Computed values

| formula | symmetry | theory | remark | result |
|---|---|---|---|---|
| PtP₂O₇ | P2₁/c | r2SCAN with spin–orbit coupling | - | electrical conductivity per relaxation time σ/τ of the undoped material in its most conductive direction at 900 K 6.5e-05 ×10¹⁸ per Ω m s; second-highest principal conductivity over scattering time at 900 K without doping 4.5e-05 ×10¹⁸ per Ω m s |
| BiIn₂GaS₆ | P2₁/m | r2SCAN with spin–orbit coupling | - | electrical conductivity per relaxation time σ/τ of the undoped material in its most conductive direction at 900 K 0.00015 ×10¹⁸ per Ω m s; second-highest principal conductivity over scattering time at 900 K without doping 3.9e-05 ×10¹⁸ per Ω m s; undoped σ/τ along the least conducting axis at 900 K 2.5e-05 ×10¹⁸ per Ω m s |
| Ge₇Si₂₅ | P1 | r2SCAN with spin–orbit coupling | The undoped crystal's own electrons and holes change the coefficient by 10 μV/K or more up to 10¹⁹ per cm³ at 900 K, and the second set's often at heavier doping and lower temperature too. Those values hang on the gap, and on giving electrons and holes the same relaxation time. r2SCAN usually makes a gap too narrow. HSE06 gives these bands a gap of 1.04 eV | relaxation-time-normalized electrical conductivity of the undoped crystal at 300 K 3.6e-06 ×10¹⁸ per Ω m s |
| BaMg5Sb4 | P-3m1 | HSE06 with spin–orbit coupling | - | undoped electrical conductivity over relaxation time along the a axis at 300 K 5.9e-06 ×10¹⁸ per Ω m s; undoped conductivity σ along lattice vector c divided by scattering time τ at 300 K 8.4e-06 ×10¹⁸ per Ω m s |
| BaMg₂Sn₂ | P4/nmm | HSE06 with spin–orbit coupling | - | undoped conductivity σ along lattice vector c divided by scattering time τ at 300 K 6.0 ×10¹⁸ per Ω m s; undoped conductivity σ along lattice vector c divided by scattering time τ at 600 K 6.6 ×10¹⁸ per Ω m s; undoped conductivity σ along lattice vector c divided by scattering time τ at 900 K 7.1 ×10¹⁸ per Ω m s |
| La3SbS6 | Cmc21 | HSE06 with spin–orbit coupling | - | undoped conductivity σ along lattice vector c divided by scattering time τ at 900 K 5.1e-05 ×10¹⁸ per Ω m s |
| MgCd4Te5 | I-4m2 | r2SCAN with spin–orbit coupling | - | undoped electrical conductivity over relaxation time along the a axis at 600 K 1.7e-05 ×10¹⁸ per Ω m s; undoped conductivity σ along lattice vector c divided by scattering time τ at 600 K 1.6e-05 ×10¹⁸ per Ω m s |
| Zn₂In₂S₅ | P6₃mc | HSE06 with spin–orbit coupling | - | undoped conductivity σ along lattice vector c divided by scattering time τ at 600 K 0.00094 ×10¹⁸ per Ω m s |
| BaIn₂As₂ | P2/m | HSE06 with spin–orbit coupling | - | relaxation-time-normalized electrical conductivity of the undoped crystal at 300 K 2e-06 ×10¹⁸ per Ω m s |
| CaCuScTe₃ | P2₁/m | HSE06 with spin–orbit coupling | - | relaxation-time-normalized electrical conductivity of the undoped crystal at 300 K 2.4e-06 ×10¹⁸ per Ω m s |
| K₃BP₂ | C2/c | r2SCAN with spin–orbit coupling | - | electrical conductivity per relaxation time σ/τ of the undoped material in its most conductive direction at 900 K 6.4e-05 ×10¹⁸ per Ω m s; second-highest principal conductivity over scattering time at 900 K without doping 3e-05 ×10¹⁸ per Ω m s; undoped σ/τ along the least conducting axis at 900 K 1.5e-05 ×10¹⁸ per Ω m s |
| Ba₄Si₂Te₅Se₃ | P1 | HSE06 with spin–orbit coupling | - | electrical conductivity per relaxation time σ/τ of the undoped material in its most conductive direction at 900 K 3e-05 ×10¹⁸ per Ω m s; second-highest principal conductivity over scattering time at 900 K without doping 2.7e-05 ×10¹⁸ per Ω m s; undoped σ/τ along the least conducting axis at 900 K 7e-06 ×10¹⁸ per Ω m s |
| Sr₂Cu₂ZnO₂S₂ | I4/mmm | r2SCAN with spin–orbit coupling | - | relaxation-time-normalized electrical conductivity of the undoped crystal at 600 K 2.1e-05 ×10¹⁸ per Ω m s |
| marcasite FeTe2 | Pnnm | HSE06 with spin–orbit coupling | - | undoped electrical conductivity over relaxation time along the a axis at 600 K 0.00020 ×10¹⁸ per Ω m s; undoped electrical conductivity over relaxation time along the a axis at 900 K 0.014 ×10¹⁸ per Ω m s; intrinsic b-axis conductivity normalised by the relaxation time τ at 600 K 0.00020 ×10¹⁸ per Ω m s; intrinsic b-axis conductivity normalised by the relaxation time τ at 900 K 0.014 ×10¹⁸ per Ω m s; undoped conductivity σ along lattice vector c divided by scattering time τ at 600 K 0.00045 ×10¹⁸ per Ω m s; undoped conductivity σ along lattice vector c divided by scattering time τ at 900 K 0.030 ×10¹⁸ per Ω m s |
| LiTaO₂ | P6₃/mmc | r2SCAN with spin–orbit coupling | - | undoped electrical conductivity over relaxation time along the a axis at 900 K 7e-05 ×10¹⁸ per Ω m s |
| tetragonal perovskite SrTaO₂N | - | HSE06 with spin–orbit coupling | - | relaxation-time-normalized electrical conductivity of the undoped crystal at 900 K 7.8e-05 ×10¹⁸ per Ω m s |
| BaCdSbF | P4/nmm | HSE06 with spin–orbit coupling | - | undoped electrical conductivity over relaxation time along the a axis at 300 K 1e-05 ×10¹⁸ per Ω m s; undoped conductivity σ along lattice vector c divided by scattering time τ at 300 K 4.1e-07 ×10¹⁸ per Ω m s |
| sulphotsumoite (Bi₃Te₂S) | - | r2SCAN with spin–orbit coupling | The undoped crystal's own electrons and holes change the coefficient by 10 μV/K or more up to 10¹⁹ per cm³ at 300 K, up to 10²⁰ at 600 K and up to 10²⁰ at 900 K, and the second set's often at heavier doping and lower temperature too. Those values hang on the gap, and on giving electrons and holes the same relaxation time. r2SCAN usually makes a gap too narrow. HSE06 gives these bands a gap of 0.04 eV | undoped conductivity σ along lattice vector c divided by scattering time τ at 300 K 0.29 ×10¹⁸ per Ω m s; undoped conductivity σ along lattice vector c divided by scattering time τ at 600 K 0.74 ×10¹⁸ per Ω m s; undoped conductivity σ along lattice vector c divided by scattering time τ at 900 K 1.3 ×10¹⁸ per Ω m s |
| K₂Au₂SnS₄ | P1̄ | r2SCAN with spin–orbit coupling | - | electrical conductivity per relaxation time σ/τ of the undoped material in its most conductive direction at 900 K 2.8e-05 ×10¹⁸ per Ω m s; second-highest principal conductivity over scattering time at 900 K without doping 1.9e-05 ×10¹⁸ per Ω m s; undoped σ/τ along the least conducting axis at 900 K 1.7e-05 ×10¹⁸ per Ω m s |
| Fe2TiSi | Fm-3m | HSE06 with spin–orbit coupling | - | relaxation-time-normalized electrical conductivity of the undoped crystal at 900 K 9.9e-05 ×10¹⁸ per Ω m s |
| HfZrS6 | Pm | HSE06 with spin–orbit coupling | - | relaxation-time-normalized electrical conductivity of the undoped crystal at 900 K 7e-05 ×10¹⁸ per Ω m s |
| Cu2ZnSnS4 | P-42c | HSE06 with spin–orbit coupling | - | undoped electrical conductivity over relaxation time along the a axis at 600 K 1.9e-05 ×10¹⁸ per Ω m s; undoped conductivity σ along lattice vector c divided by scattering time τ at 600 K 1.8e-05 ×10¹⁸ per Ω m s |
| Sr₂CaTe₃ | P3̄m1 | HSE06 with spin–orbit coupling | - | undoped electrical conductivity over relaxation time along the a axis at 900 K 1.9e-05 ×10¹⁸ per Ω m s; undoped conductivity σ along lattice vector c divided by scattering time τ at 900 K 1.9e-05 ×10¹⁸ per Ω m s |
| Ag₃VSe₃S | R3m | HSE06 with spin–orbit coupling | The electrons are so heavy that they may hop rather than move in bands, which the calculation assumes | undoped electrical conductivity over relaxation time along the a axis at 900 K 0.0014 ×10¹⁸ per Ω m s; undoped conductivity σ along lattice vector c divided by scattering time τ at 900 K 0.0015 ×10¹⁸ per Ω m s |
| AgAl₅Te₈ | P4̄2m | r2SCAN with spin–orbit coupling | The undoped crystal's own electrons and holes change the coefficient by 10 μV/K or more up to 10¹⁸ per cm³ at 900 K, and the second set's often at heavier doping and lower temperature too. Those values hang on the gap, and on giving electrons and holes the same relaxation time. r2SCAN usually makes a gap too narrow. HSE06 gives these bands a gap of 1.63 eV | relaxation-time-normalized electrical conductivity of the undoped crystal at 600 K 4.8e-05 ×10¹⁸ per Ω m s |
| Sb₂S₃ | C2/m | r2SCAN with spin–orbit coupling | The undoped crystal's own electrons and holes change the coefficient by 10 μV/K or more up to 10¹⁸ per cm³ at 900 K, and the second set's often at heavier doping and lower temperature too. Those values hang on the gap, and on giving electrons and holes the same relaxation time. r2SCAN usually makes a gap too narrow. HSE06 gives these bands a gap of 1.69 eV | relaxation-time-normalized electrical conductivity of the undoped crystal at 600 K 3.2e-05 ×10¹⁸ per Ω m s |
| BaSrBi2O6 | P21 | r2SCAN with spin–orbit coupling | The undoped crystal's own electrons and holes change the coefficient by 10 μV/K or more up to 10¹⁸ per cm³ at 600 K and up to 10¹⁹ at 900 K, and the second set's often at heavier doping and lower temperature too. Those values, of which some even have their sign reversed, hang on the gap, and on giving electrons and holes the same relaxation time. r2SCAN usually makes a gap too narrow. HSE06 gives these bands a gap of 1.01 eV | undoped σ/τ along the least conducting axis at 300 K 2.5e-05 ×10¹⁸ per Ω m s |
| PbBi₄Te₇ | P3̄m1 | HSE06 with spin–orbit coupling | - | undoped conductivity σ along lattice vector c divided by scattering time τ at 300 K 0.054 ×10¹⁸ per Ω m s; undoped conductivity σ along lattice vector c divided by scattering time τ at 600 K 0.43 ×10¹⁸ per Ω m s |
| SiAs₄Te₇ | P3̄m1 | r2SCAN with spin–orbit coupling | The undoped crystal's own electrons and holes change the coefficient by 10 μV/K or more up to 10¹⁹ per cm³ at 300 K, up to 10²⁰ at 600 K and up to 10²⁰ at 900 K, and the second set's often at heavier doping and lower temperature too. Those values, of which some even have their sign reversed, hang on the gap, and on giving electrons and holes the same relaxation time. r2SCAN usually makes a gap too narrow. HSE06 gives these bands a gap of 0.17 eV | relaxation-time-normalized electrical conductivity of the undoped crystal at 300 K 1.3 ×10¹⁸ per Ω m s; relaxation-time-normalized electrical conductivity of the undoped crystal at 600 K 5.8 ×10¹⁸ per Ω m s; relaxation-time-normalized electrical conductivity of the undoped crystal at 900 K 12 ×10¹⁸ per Ω m s |
| Ge₄Se₃S | P1̄ | HSE06 with spin–orbit coupling | - | electrical conductivity per relaxation time σ/τ of the undoped material in its most conductive direction at 600 K 1.9e-05 ×10¹⁸ per Ω m s; second-highest principal conductivity over scattering time at 600 K without doping 8.8e-06 ×10¹⁸ per Ω m s; undoped σ/τ along the least conducting axis at 600 K 6.3e-06 ×10¹⁸ per Ω m s |
| full-Heusler Fe2NbAl | Fm-3m | HSE06 with spin–orbit coupling | - | relaxation-time-normalized electrical conductivity of the undoped crystal at 600 K 0.00012 ×10¹⁸ per Ω m s; relaxation-time-normalized electrical conductivity of the undoped crystal at 900 K 0.0086 ×10¹⁸ per Ω m s |
| TiRuIrIn | F-43m | HSE06 with spin–orbit coupling | - | relaxation-time-normalized electrical conductivity of the undoped crystal at 300 K 0.052 ×10¹⁸ per Ω m s; relaxation-time-normalized electrical conductivity of the undoped crystal at 600 K 1.5 ×10¹⁸ per Ω m s; relaxation-time-normalized electrical conductivity of the undoped crystal at 900 K 5.6 ×10¹⁸ per Ω m s |